First-principles data

With DFT (PBEsol), we obtain for Li substituting for Be in BeGeP2 [I-42d] (1 in 8) (remark: doubtful) a net spin magnetic moment per cell of 0.171 μB and a maximum local spin moment of 0.013 μB.
Calculations on Fe_Ni in Ni1 Si1 V1 [F4̄3m] (12.5% Fe) with DFT (PBEsol) yield a net spin magnetic moment per cell of 5.232 μB and a maximum local spin moment of 0.789 μB.
With DFT (PBEsol), we obtain for C_N (site 4 of 4) in ordered MgGe₀.₅Si₀.₅N₂ [P2₁] (1 in 16) a net spin magnetic moment per cell of 0.999 μB and a maximum local spin moment of 0.342 μB.
Calculations on Bi_Te in NiAs-type MgTe [P6₃/mmc] (1 in 24) with DFT-LDA (remark: doubtful) yield a net spin magnetic moment per cell of 0.006 μB and a maximum local spin moment of 0.002 μB.
With WC, we obtain for V_Sn[0] in rutile SnO₂ [P4₂/mnm] (24-atom cell) a net spin magnetic moment per cell of 3.942 μB and a maximum local spin moment of 0.564 μB.
Calculations on N_O (site 1 of 3) in ordered Ge₀.₂₅Si₀.₇₅O₂ [Cmmm] (1 in 16) with mBJ yield a net spin magnetic moment per cell of 1 μB and a maximum local spin moment of 0.652 μB.
Calculations on Te_I in Ag1 I1 O4 [I4̄2m] (under -1% of biaxial strain in the (001) plane (on the ordered crystal's own axes), 25% Te) with PBEsol+D3(BJ) (remark: doubtful) yield a net spin magnetic moment per cell of 1 μB and a maximum local spin moment of 0.178 μB.
With optB88-vdW, we obtain for Se_Cl in Cl4 Li2 Zn1 [I4₁/amd] (1 in 16) (remark: doubtful) a net spin magnetic moment per cell of 1 μB and a maximum local spin moment of 0.760 μB.
With DFT-LDA, we obtain for P_O (next to 3 Ga) in ordered InGa₀.₅Al₀.₅O₃ [P6̄m2] (4.17% P) (remark: doubtful: the moment doesn't fit the electron count, so bands are partly filled on this k-mesh) a net spin magnetic moment per cell of 0.875 μB and a maximum local spin moment of 0.356 μB.
With DFT (PBEsol), we obtain for N_O (next to 2 Ta) in ordered KTa₀.₅Nb₀.₅O₃ [P4/mmm] (1 in 18) a net spin magnetic moment per cell of 1 μB and a maximum local spin moment of 0.418 μB.
With r2SCAN meta-GGA, we obtain for Mg_Si (site 5 of 9) in ordered Ge₀.₂₅Si₀.₇₅ [P3m1] (1 in 27) (remark: doubtful: the moment doesn't fit the electron count, so bands are partly filled on this k-mesh) a net spin magnetic moment per cell of 0.875 μB and a maximum local spin moment of 0.059 μB.
Calculations on Pb substituting for Na (7-fold site) in Na4MnFeCl8 [P2/m] (25% Pb) with DFT (PBEsol) (remark: doubtful: the moment doesn't fit the electron count, so bands are partly filled on this k-mesh) yield a net spin magnetic moment per cell of 8.571 μB and a maximum local spin moment of 4.228 μB.
Calculations on a neutral Zn vacancy (site 2 of 2) in Mg3CdZn2O6 [Pm] (24-atom cell) with DFT (PBE) yield a net spin magnetic moment per cell of 2 μB and a maximum local spin moment of 0.386 μB.
Calculations on Sn_Bi[0] in a sheet of Bi1 Sb1 Sn1 Te4 (28-atom cell) with HSEsol (remark: doubtful) yield a net spin magnetic moment per cell of 0.498 μB and a maximum local spin moment of 0.054 μB.
Calculations on Cd substituting for Al (site 2 of 3) in Ga5Al3Se8 [P3m1] (1 in 12) with r²SCAN+rVV10 yield a net spin magnetic moment per cell of 0.975 μB and a maximum local spin moment of 0.058 μB.
Calculations on Sn_Al in Al1 O4 Sc1 Zn1 [R3m] (1 in 4) with DFT (PBEsol) (remark: doubtful) yield a net spin magnetic moment per cell of 0.122 μB and a maximum local spin moment of 0.032 μB.